Computed values

(111)-stacked superlattice of perovskite-structured SrTiO3 and CaTiO3, 1/3 periodicity in cation planes, stress-free cell, space group P21, pseudocubic frame with a ≤ b ≤ c / DFT (LDA) (remark: not checked against measurements; functionals disagree on how polar it is; omits the quantum motion that keeps real SrTiO3 non-polar) / mean polar displacement of Ti along a 0.000 Å / mean polar displacement of Ti along b 0.013 Å / mean polar displacement of Ti along c 0.013 Å
a-Ga-Zn-O (cation ratio Ga:Zn = 1:2), Ga atom (neighbours O at 1.79, 1.81 and 1.83 Å; nearest metal Zn at 3.04 Å; 1.88 Å from the defect) at an O vacancy (charge +1; the missing O was bonded to 1 Ga and 2 Zn; nearest metals Zn at 1.7 Å, Ga at 1.9 Å, Zn at 2.5 Å, Zn at 3.4 Å and Zn at 3.4 Å) / HSE06 on r²SCAN geometries (remark: a learned potential made the glass; this form is never the stable one in HSE06) / net s spin on the atom (in its PAW sphere) 0.031 electrons / net p spin on the atom (in its PAW sphere) 0.072 electrons / net d spin on the atom (in its PAW sphere) 0.014 electrons
Si–N bond cleavage by aqueous OH⁻ in the silicon nitride cluster model Si(NH2)F2-N(SiH3)2, 3 additional explicit water molecules, 1 M etchant, associative mechanism / ωB97M-V/SMD//B3LYP-D4 (remark: this method missed its lab check) / electronic energy of the third intermediate relative to the separated reactants (adduct) -150.4 kJ/mol / electronic energy of the fourth transition state relative to the separated reactants (H transfer) -91.0 kJ/mol / electronic energy of the fourth intermediate relative to the separated reactants (adduct) -94.5 kJ/mol / electronic energy of the fifth transition state relative to the separated reactants (Si-N breaks) -85.1 kJ/mol / electronic energy of the product complex relative to the separated reactants -157.1 kJ/mol
Os in P63/mmc, ruthenium impurity atoms dissolved / DFT-r2SCAN (remark: this method missed its lab check on differences between solutes) / equilibrium activation energy of diffusion by vacancies, from its most stable site 6.45 eV